First-principles data

a-GaZnO (Ga:Zn = 5:1), Ga atom (bonded to 4 O at 1.83 to 1.85 Å) (the lower in coupling of 2 such), quenched structure 6, no defects by r²SCAN with semicore states (remark: such values missed their lab check; a learned potential made the glass; the sign means little, as η is near 1) → C_Q(⁷¹Ga) 13.7 MHz
a-InGaO (In:Ga = 1:5), Ga atom (bonded to 5 O at 1.90 to 2.03 Å) (the lower in coupling of 2 such), quenched structure 3, no defects by r²SCAN with semicore states (remark: such values missed their lab check; a learned potential made the glass) → C_Q(⁷¹Ga) -19.0 MHz